ordered Rb0.5K1.5CdPb in #6 by DFT-r2SCAN -> m_e*[010] 0.27 m_0, effective electron mass at 11° to the [10−1] direction 0.61 m_0, effective electron mass at 13° to the [101] direction 1.8 m_0
Ga3Pt12Nb in #123 by DFT-r2SCAN -> V_zz(Nb) 1.13 ×10²¹ V/m², EFG asymmetry parameter η at the Nb site 0.00, absolute value of the nuclear quadrupole coupling constant of niobium 8.74 MHz, Nb NQR frequency ν_NQR (highest line) 1.46 MHz
ZnCu2O4 in #141 by DFT-r2SCAN -> B/G 2.41, speed of sound (longitudinal) 5.18 km/s, transverse speed of sound 2.68 km/s, Debye velocity 3.00 km/s, T_Debye 402 K, κ_L,min 1.2 W/m-K
Pd3IrBa8 in #21 by DFT-r2SCAN -> nearest-neighbour Ba–Ir distance 3.04 Å, nearest-neighbour Ba–Pd distance 3.17 Å
cubic Laves phase Co2Lu by DFT-r2SCAN -> average Bader charge of Lu 1.40 e, average Bader charge of Co -0.70 e
Ba2ZnB6O12 in P-1 by r2SCAN + spin-orbit coupling -> r2SCAN-calculated gap including spin-orbit effects 4.84 eV
Tl2GeS3 in #2 by r2SCAN+rVV10 -> electron occupation of the 3p subshell per sulfur atom 4.5, S 3p-band center vs. VBM (occupied states) -2.37 eV
TcLi4H5 in #87 by r2SCAN shifted to the HSE06 gap -> n_∞ 2.29, high-frequency dielectric constant 5.27, optical constant n at 589 nm 2.49, long-wavelength refractive-index anisotropy 0.075, double refraction for 589 nm light 0.065, lowest photon energy with direct absorption coefficient α_dir ≥ 1 μm⁻¹ 2.41 eV
Ga9Ni2Sc3 in #71 by DFT-r2SCAN -> elastic modulus c11 197 GPa, elastic modulus c12 68.1 GPa, elastic modulus c13 53.2 GPa, elastic modulus c22 142 GPa, elastic modulus c23 54.2 GPa, elastic modulus c33 199 GPa
HgBrF5 in #15 by r2SCAN+rVV10 -> calculated direct gap E_g^dir 2.52 eV, calculated E_g (with SOC) 2.25 eV
Sc3AuGe3 in C2/m by DFT-r2SCAN -> ω_p 2.18 eV, rms Fermi velocity ⟨v_F²⟩^(1/2) 2.85 ×10⁵ m/s, ρ_0λ product 32.2 ×10⁻¹⁶ Ω m², smallest principal plasma frequency 1.88 eV, largest intraband plasma frequency 2.63 eV, best-axis ρλ 21.8 ×10⁻¹⁶ Ω m²
GaFe6B2 in #71 by DFT-r2SCAN -> volume magnetization μ_0M 1.79 T, spin polarization at the Fermi level -34 %